{"formula": "antipolar orthorhombic (Pbca) HfO2 with Y on 6.25% of the cation sites and compensating vacancies on 1.56% of the O sites", "case": "clamped to the polar phase's (001) plane at +3% biaxial strain, in its own lowest orientation, one quasi-random Hf30Y2O63 cell", "xc": "r2SCAN+rVV10", "Y effective coordination number": 6.9, "d_mean(Y), bond length [angstrom]": 2.312, "Hf effective coordination number": 6.6, "d_mean(Hf), bond length [angstrom]": 2.146, "O effective coordination number": 3.4, "d_mean(O), bond length [angstrom]": 2.151}
{"formula": "polar orthorhombic (Pca21) Hf0.5Zr0.5O2 with Y on 12.5% of the cation sites and F on 6.25% of the anion sites", "case": "stress-free, one quasi-random Hf14Zr14Y4O60F4 cell", "xc": "r2SCAN+rVV10", "Y effective coordination number": 6.9, "d_mean(Y), bond length [angstrom]": 2.257, "Hf effective coordination number": 6.7, "d_mean(Hf), bond length [angstrom]": 2.132, "Zr effective coordination number": 6.6, "d_mean(Zr), bond length [angstrom]": 2.145}
{"formula": "monoclinic (P21/c) HfO2 with Y on 12.5% of the cation sites and compensating vacancies on 3.12% of the O sites, with the dopants filling adjacent cation planes in turn, normal to the polar phase's b axis", "case": "stress-free, Hf28Y4O62 cell", "xc": "r2SCAN+rVV10", "Y effective coordination number": 6.1, "d_mean(Y), bond length [angstrom]": 2.233, "Hf effective coordination number": 6.6, "d_mean(Hf), bond length [angstrom]": 2.124, "O effective coordination number": 3.4, "d_mean(O), bond length [angstrom]": 2.134}